DFT results

Within HSEsol, RbCuInF6 (space group P312) is found to have a calculated bandgap of 0.00 eV.
Within r2SCAN, ordered Sc3Zr0.5Ti0.5O (space group Cm) is found to have a Debye temperature (elastic) of 440.6 K.